Simulation summary

ordered W0.5Mo0.5SSe, 2D form, +1.6% in-plane biaxial strain
functional: HSE06
valence band maximum below the vacuum level: 5.94 eV